At the r2SCAN-D4//ωB97X-D3(BJ) level, Cl⁺ fragment ion production via e⁻ + CrCl<sub>2</sub> → CrCl + Cl⁺ + 2e⁻ in the gas phase (remark: not checked against measurements) shows a thermochemical threshold at 0 K of 16.85 eV.